Simulation summary

Au₄InSnSb₂ [I4/mmm] by r2SCAN → computed bandgap 0.00 eV
HfNiRhIn [F4̄3m] by r2SCAN → In 5s PDOS per atom integrated over occupied states 1.1, centre of gravity of the occupied In 5s states with respect to the Fermi energy -6.90 eV, In 5p PDOS per atom integrated over occupied states 2.5, centre of gravity of the occupied In 5p states with respect to the Fermi energy -3.46 eV
Rb₃NpO₄(OH)₂·H₂O [P2₁/c] by r2SCAN → C46 -0.2 GPa
Ti₅Ir₄Zn [P4/mmm] by r2SCAN → real relative permittivity (n² − k²) at 633 nm 5.1, imaginary dielectric function ε2(633 nm) 16
Ba₂MgB₂S₆ [R3̄m] by r2SCAN → volume 22.6 Å3/atom
Cr₂NiIr [P4/mmm] by r2SCAN → avg. Bader vol. (Cr) 10.0 Å^3, avg. Bader vol. (Ni) 11.8 Å^3, avg. Bader vol. (Ir) 18.5 Å^3
EuCdPb [P6₃mc] by r2SCAN → EFG tensor eigenvalue Vzz for Eu -0.14 ×10²¹ V/m², ηQ(Eu) 0.00, Eu NQCC (absolute value) 3.13 MHz, highest ν_NQR(Eu) 0.938 MHz, EFG tensor eigenvalue Vzz for Cd 4.59 ×10²¹ V/m², ηQ(Cd) 0.00
SrCaRh₂Si₂ [P4mm] by r2SCAN → volume-normalised absorption cross-section of a small spherical particle in water over 400–700 nm 24 μm²/μm³, volume-normalised absorption cross-section of a small spherical particle in water over 700–1350 nm 8.4 μm²/μm³
TiNb [P4/nmm] by r2SCAN → computed bandgap 0.00 eV
NaBiCrMoO₈ [I4̄] by r2SCAN → Bi 6s PDOS per atom integrated over occupied states 1.8, VBM-referenced center of mass of the occupied Bi 6s partial DOS -7.81 eV, Bi 6p PDOS per atom integrated over occupied states 1.1, VBM-referenced center of mass of the occupied Bi 6p partial DOS -4.05 eV, Cr 3d PDOS per atom integrated over occupied states 3.9, VBM-referenced center of mass of the occupied Cr 3d partial DOS -3.97 eV
C₆H₄CdNO₅P [P2₁/c] by r2SCAN+rVV10 → EFG tensor eigenvalue Vzz for P -1.45 ×10²¹ V/m², ηQ(P) 0.96
Ni₃Pt₄Zn₂ [C2/m] by r2SCAN → DOS at EF 0.55 per eV per atom
HfTi2Zn [P4/mmm] by r2SCAN → DOS at EF 0.79 per eV per atom
La6Bi2TeSe3 [C2/m] by r2SCAN+rVV10 → shear modulus 34.7 GPa, E 88.3 GPa, Poisson coefficient 0.27, mass per unit volume 7.06 g/cc, bulk modulus 64.6 GPa, A^U 2.2
Sc₂NiCuC [P4/mmm] by r2SCAN → free-carrier plasma energy without interband screening 4.46 eV, smallest principal Drude plasma energy ħω_p 4.10 eV, energy of the lowest plasmon mode 14.28 eV, solar absorptance αs (opaque) 48 %, VLT (10 nm film) 32 %, spectral width of the indefinite-permittivity range 0.00 eV
Ag₄TeO₅ [I4/m] by r2SCAN → electron effective mass m* 0.42 m_0
Cs₂RbBr₃ [P3̄m1] by r2SCAN+SOC → SOC-induced valence-band spin splitting 0.00 meV, spin-splitting parameter α of the valence band 0.00 eV Å, conduction-electron spin splitting 0.00 meV, CB spin-splitting coefficient α 0.00 eV Å
AgCuCdCl₄ [Imma] by r2SCAN → splitting of the top two valence bands 0.00 eV
SrSbO₂I [Cmcm] by r2SCAN → Sb 5s PDOS per atom integrated over occupied states 1.6, VBM-referenced center of mass of the occupied Sb 5s partial DOS -6.53 eV, Sb 5p PDOS per atom integrated over occupied states 1.6, VBM-referenced center of mass of the occupied Sb 5p partial DOS -3.77 eV, O 2p PDOS per atom integrated over occupied states 5.1, VBM-referenced center of mass of the occupied O 2p partial DOS -3.29 eV
Rh4CuGa3 [Pmmm] by r2SCAN → imaginary dielectric function ε2 (interband only) at 3 eV 13, imaginary dielectric function ε2 (interband only) at 5 eV 5.1
Ca₄AgAl₃ [Pmm2] by r2SCAN → C11 33.0 GPa, C12 29.7 GPa, C13 27.1 GPa, C22 79.0 GPa, C23 25.2 GPa, C33 64.8 GPa
WMo₂ [P3̄m1] by r2SCAN → mean interband ε″ (800–2500 nm) 20
RuRh₂Pt [P4/mmm] by HSE06 → computed bandgap 0.00 eV
KVSe₂ [R3̄m] by r2SCAN → width of the fully spin-polarized energy window below the VBM 0.31 eV, E_CBM(opposite spin) − E_CBM 1.00 eV